Simulation summary

Task: estimate the rev-vdW-DF2 result for the elementary step NiCl₂(ads) → NiCl(ads) + Cl(ads) on Ni-terminated δ-Ni₂Si(100) (cell axes b < a < c) at Ni precoverage of 22.9 nm⁻² (1.05 nm² cell) (remark: this method missed its lab check on clean surfaces' barriers; a bond is so stretched that an adsorbate may be little more than its pieces; an adsorbed state may be short-lived; it may split as it lands; no saddle was found on the path).
Answer: energy of the highest point on the proposed path relative to the adsorbed reactant 0.00 eV

Task: estimate the optB88-vdW//rev-vdW-DF2 result for the elementary step Co(CO)₃(NO)* + * → Co(CO)₂(NO)* + CO* on Co(0001) (remark: the same calculation in rev-vdW-DF2 missed its lab check; a ligand is bound by another atom than usual; the barrier may be far too high, as the top wasn't joined to the reactant; it probably has a faster way to split; no saddle, as the path falls straight to the products).
Answer: energy of the highest point on the proposed path relative to the adsorbed reactant 0.32 eV

Q: What does rev-vdW-DF2 give for the elementary step Mo(C₆H₆)₂* → Mo(C₆H₆)* + C₆H₆* on Mo(321) at an O precoverage of 10.8 nm⁻² (1.67 nm² cell) (remark: this method missed its lab check on clean surfaces' barriers; includes a transfer of charge that depends on the cell, and is probably overstated; an adsorbed state may be short-lived; it may split as it lands; the barrier may be far too high, as the top wasn't joined to the reactant; no saddle, as the path falls straight to the products)?
A: The energy of the highest point on the proposed path relative to the adsorbed reactant is 2.28 eV.

Task: estimate the optB88-vdW//rev-vdW-DF2 result for *SiHCl₂ → *SiHCl + *Cl on the Si/Ti-terminated Ti₅Si₃(0001) facet (remark: the same calculation in rev-vdW-DF2 missed its lab check; the program warned about an electronic state; no saddle was found on the path).
Answer: energy of the highest point on the proposed path relative to the adsorbed reactant 0.35 eV

Q: What does RPBE//rev-vdW-DF2 give for dissociation of adsorbed Al(CH₃)₂Cl into Al(CH₃)₂* and Cl* on the Al/Ni-terminated (110) surface of NiAl at a Cl precoverage of 7.5 nm⁻² (0.94 nm² cell) (remark: the layer rearranges into a higher form than its reference, and a lower one may exist; an adsorbed state may be short-lived; no saddle was found on the path; the reactant is unbound in this method, so this means little)?
A: The energy of the highest point on the proposed path relative to the adsorbed reactant is 1.05 eV.

Q: What does optB88-vdW//rev-vdW-DF2 give for the reaction Ru(cod)(CO)3* → Ru(cod)(CO)2* + CO* on Ru(0001) precovered with 1.3 cod per nm² (1.59 nm² cell, cod: 1,5-cyclooctadiene) (remark: the same calculation in rev-vdW-DF2 missed its lab check on clean surfaces' barriers; an adsorbed state may be short-lived; no saddle, as the path falls straight to the products; the top lies below the separated reactants or products)?
A: The energy of the highest point on the proposed path relative to the adsorbed reactant is -0.05 eV.

Q: What does RPBE//rev-vdW-DF2 give for the reaction Ir(C2H4)2(acac)* → Ir(C2H4)(acac)* + C2H4* on Ir(111) precovered with 6.2 CH3 per nm² (1.61 nm² cell, acac: acetylacetonate) (remark: a lower path may have been missed; no saddle was found on the path; the reactant is unbound in this method, so this means little)?
A: The energy of the highest point on the proposed path relative to the adsorbed reactant is 4.58 eV.

Task: estimate the optB88-vdW//rev-vdW-DF2 result for the reaction Cu(hfac)(vtms)* → Cu(vtms)* + hfac* on Al-terminated θ-CuAl2(001) precovered with 5.5 C2H5 per nm² (1.83 nm² cell, hfac: hexafluoroacetylacetonate, vtms: vinyltrimethylsilane, SiC5H12) (remark: the same calculation in rev-vdW-DF2 missed its lab check on clean surfaces' barriers; the surface itself rearranges; it may split as it lands; the layer rearranges into a higher form than its reference, and a lower one may exist; no saddle was found on the path).
Answer: energy of the highest point on the proposed path relative to the adsorbed reactant 1.18 eV

Q: What does rev-vdW-DF2 give for SiBrI* → SiBr* + I* on the Mo/Si-terminated (110) surface of tetragonal MoSi₂ (remark: this method missed its lab check; no saddle, as the path falls straight to the products)?
A: The energy of the highest point on the proposed path relative to the adsorbed reactant is 0.07 eV.

Task: estimate the r2SCAN+rVV10//rev-vdW-DF2 result for the reaction AlH(CH3)2* → Al(CH3)2* + H* on Al/Ir-terminated IrAl(110) precovered with 3.9 Al per nm² (1.02 nm² cell) (remark: the same calculation in rev-vdW-DF2 missed its lab check on clean surfaces' barriers; it may split as it lands; no saddle was found on the path).
Answer: energy of the highest point on the proposed path relative to the adsorbed reactant 0.36 eV

Task: estimate the RPBE//rev-vdW-DF2 result for the reaction Hf(cyclo[CCHCHCHCH])(N(CH3)2)3* → Hf(N(CH3)2)3* + cyclo[CCHCHCHCH]* on Hf/N-terminated HfN(100) (remark: an adsorbate's ring lies on the surface, and has nearly left its metal; no saddle was found on the path).
Answer: energy of the highest point on the proposed path relative to the adsorbed reactant 0.82 eV

Task: estimate the RPBE//rev-vdW-DF2 result for the elementary step (CH₃)₂NNH₂* + * → N(CH₃)₂* + NH₂* on Pt(111) (remark: no saddle was found on the path).
Answer: energy of the highest point on the proposed path relative to the adsorbed reactant 0.77 eV and barrier along the proposed path, relative to the gas-phase reactant 0.16 eV